Compound  Space group  System  observed  Functional  Result
TiRhSb  P4/nmm  -  -  r2SCANh  volumetric mass density 8.63 g/cm³; formation energy with respect to competing phases 298 meV atom⁻¹
NdFeRu  Imma  -  -  r²SCAN  volumetric mass density 9.19 g/cm³; formation energy with respect to competing phases 50 meV atom⁻¹; density of states at the Fermi level 0.73 per eV per atom
MgCoF6  C2/m, no. 12  without spin polarization  -  r2SCAN+U  volumetric mass density 3.46 g/cm³; density of states at the Fermi level 1.195 per eV per atom
Ho2NiSi  Amm2, no. 38  -  -  r²SCAN  volumetric mass density 8.34 g/cm³; formation energy with respect to competing phases 41 meV atom⁻¹; density of states at the Fermi level 0.67 per eV per atom
MoZn6  Fm-3m, no. 225  -  -  r²SCAN  volumetric mass density 7.33 g/cm³; formation energy with respect to competing phases 4 meV atom⁻¹; cohesive energy 2.11 eV per atom; density of states at the Fermi level 0.40 per eV per atom
Fe6CoGe  R-3m  -  -  r²SCAN  volumetric mass density 8.21 g/cm³; formation energy with respect to competing phases 20 meV atom⁻¹; cohesive energy 4.65 eV per atom; density of states at the Fermi level 0.55 per eV per atom
ScSbTe3  Pnma, no. 62  -  -  r²SCAN  volumetric mass density 5.40 g/cm³; formation energy with respect to competing phases 12 meV atom⁻¹; cohesive energy 3.45 eV per atom
FeCo4Ni4  I4/mmm, no. 139  -  -  r²SCAN  volumetric mass density 9.05 g/cm³; formation energy with respect to competing phases 51 meV atom⁻¹; cohesive energy 4.71 eV per atom; density of states at the Fermi level 0.96 per eV per atom
ThNi2Al  P6_3/mmc, no. 194  -  -  r²SCAN  volumetric mass density 8.95 g/cm³; formation energy with respect to competing phases -7 meV atom⁻¹; cohesive energy 5.28 eV per atom; density of states at the Fermi level 0.68 per eV per atom
Co2CuGe2  P3m1, no. 156  -  -  r²SCAN  volumetric mass density 8.34 g/cm³; formation energy with respect to competing phases 114 meV atom⁻¹; cohesive energy 4.19 eV per atom; density of states at the Fermi level 0.45 per eV per atom
La4IrO7  C2/m  -  -  r²SCAN  volumetric mass density 7.67 g/cm³; formation energy with respect to competing phases 60 meV atom⁻¹; cohesive energy 6.70 eV per atom; density of states at the Fermi level 0.16 per eV per atom
Mg3FeO4  I4/mcm  -  -  r2SCAN+U  volumetric mass density 4.18 g/cm³
K2GeOS2  C2/m, no. 12  -  -  r²SCAN  volumetric mass density 2.50 g/cm³; formation energy with respect to competing phases 11 meV atom⁻¹; cohesive energy 3.79 eV per atom
rock salt lead(II) selenide  Fm-3m, no. 225  -  density = 8.284 g/cm³ (clausthalite, single crystal), cohesive energy = 523 kJ/mol (heats of formation)  r2SCAN+rVV10  volumetric mass density 8.21 g/cm³; formation energy with respect to competing phases -358 meV atom⁻¹; cohesive energy 3.57 eV per atom
SrAg8Ga4  I4/mmm, no. 139  -  -  r²SCAN  volumetric mass density 8.21 g/cm³; formation energy with respect to competing phases 110 meV atom⁻¹; cohesive energy 2.85 eV per atom; density of states at the Fermi level 0.38 per eV per atom
BaPdGe3  I4mm, no. 107  -  -  r²SCAN  volumetric mass density 7.02 g/cm³; formation energy with respect to competing phases -38 meV atom⁻¹; cohesive energy 4.14 eV per atom; density of states at the Fermi level 0.35 per eV per atom
MgBeSe2  I-42d, no. 122  -  -  r²SCAN  volumetric mass density 3.72 g/cm³; formation energy with respect to competing phases 44 meV atom⁻¹; cohesive energy 3.80 eV per atom
anti-K2NiF4-type Ca4Sb2O  -  -  -  r2SCAN+rVV10  volumetric mass density 3.95 g/cm³; formation energy with respect to competing phases -74 meV atom⁻¹; cohesive energy 4.35 eV per atom
α′-NaV2O5  -  -  NaV2O5 (α', Pmn21): density = 3.47 g/cm³ (X-ray density from lattice constants)  r2SCAN+U  volumetric mass density 3.49 g/cm³; formation energy with respect to competing phases -4 meV atom⁻¹
Ru3Al2Si4  Cmcm, no. 63  -  -  r²SCAN  volumetric mass density 6.19 g/cm³; formation energy with respect to competing phases 46 meV atom⁻¹; cohesive energy 5.56 eV per atom; density of states at the Fermi level 0.18 per eV per atom
MgInAlS4  I-4, no. 82  -  -  r2SCAN+rVV10  volumetric mass density 2.95 g/cm³; formation energy with respect to competing phases 34 meV atom⁻¹; cohesive energy 4.13 eV per atom
chalcopyrite BeSnP2  -  -  -  r²SCAN  volumetric mass density 3.96 g/cm³; formation energy with respect to competing phases 5 meV atom⁻¹; cohesive energy 3.75 eV per atom
Y2Mn2Co15  R-3m, no. 166  -  -  r²SCAN  volumetric mass density 7.96 g/cm³; formation energy with respect to competing phases 2 meV atom⁻¹; cohesive energy 4.59 eV per atom; density of states at the Fermi level 0.57 per eV per atom
LiGeF5  C2/c, no. 15  -  -  r²SCAN  volumetric mass density 3.39 g/cm³; formation energy with respect to competing phases -6 meV atom⁻¹; cohesive energy 4.23 eV per atom